According to AM05, InGa3Al2Sb6 [Cm] (remark: doubtful: it includes the strain energy of another functional's geometry) has an enthalpy of mixing ΔH_mix from the Cm end members Ga2AlSb3 and In2AlSb3 of 5.704 meV per atom.